Formula & Symmetry & Theory & Remark & Result \\
\hline
Ba2HfO4 & I4/mmm & r2SCAN & - & density 7.34 g/cm³; energy above competing phases -10 meV/atom; cohesive energy 6.54 eV/atom \\
GeRuTe & P2$_1$/c, #14 & HSE06 & - & calculated least direct gap 1.00 eV \\
V$_2$Pd & Fmmm, #69 & r2SCAN & - & mean absorption of a small sphere in water from 700 to 1350 nm 3.7 μm² per μm³; mean absorption of a small sphere in water from 400 to 700 nm 9.7 μm² per μm³ \\
LiBiF$_4$ & I4$_1$/a, #88 & G0W0 with the Bethe-Salpeter equation (from r2SCAN) & estimated for the indirect exciton, with the direct one at 6.78 eV & calculated optical gap by G0W0 and the Bethe-Salpeter equation 6.53 eV \\
RbBaInI4 & I212121 & r2SCAN+rVV10 & - & calculated least direct gap 3.42 eV \\
SrSiP$_2$ & I$\bar{4}$2d, #122 & r2SCAN+rVV10 & - & volume 22.7 Å³/atom \\
La$_4$Ac$_2$O$_6$Te$_3$ & I4/mmm, #139 & PBEsol & - & volume 22.3 Å³/atom \\
YSiH & I41/amd & r2SCAN & - & calculated band gap 0.00 eV \\